Within a mean-field microkinetic model on r²SCAN+rVV10//rev-vdW-DF2 (worse than guessing on published processes), thermal ALD of TiSi2 on Si-terminated C54-TiSi2(111) from Ti(N(CH3)2)3Cp, then Si2Cl6, then H2 (doses: 10 Pa for 2 s then 100 Pa for 10 s then 100 Pa for 10 s, with 5 s purges) (remark: this model missed its lab check; the model has no sink for the precursor's carbon, so any that stays limits growth; saturation is unsure, as dense layers rebuild the surface; no growth of TiSi2, with solid TiN favoured; that may be false, as this functional puts deposition too far uphill; not yet steady) is found to have a net Si growth per cycle (300 °C) of 0.00 atoms/nm², a net Ti growth per cycle (300 °C) of 0.00 atoms/nm², a net Si growth per cycle (400 °C) of 0.0061 atoms/nm² and a net Ti growth per cycle (400 °C) of 0.00 atoms/nm².